Calculated properties

uranium cobalt silicide U2Co3Si (space group P63/mmc), +1.2% biaxial strain in the (0001) plane | PBEsol | lattice constant a: 5.098 Å | lattice constant c: 7.370 Å | density: 13.63 g/cm³ | mean distance to the nearest neighbour: 2.458 Å | shortest distance from Co to its first shell of neighbours: 2.362 Å | longest distance from Co to its first shell of neighbours: 2.873 Å [experimental value: unstrained U2Co3Si (MgZn2 type, P63/mmc): a = 5.139, c = 7.585 Å]
intermetallic MgAu5Ag2 (space group I4/mmm) | PET-OMAD-S (machine-learned potential) | lowest optical phonon at the zone centre (negative if imaginary): 54.65 cm⁻¹
Sr3MoO6 (space group C2/m) | PBEsol | volume: 14.6 Å³ per atom
triiron boride (Fe3B) (space group I-42m), +3% biaxial strain in the (001) plane, other dimensions held | PBEsol | net magnetic moment: 1.41 μB per atom